tetragonal Sc4SiSe3 [I4/mmm] was studied in optB88-vdW, where its density of states within about 0.4 eV of the Fermi level equals 0.427 states/eV per atom.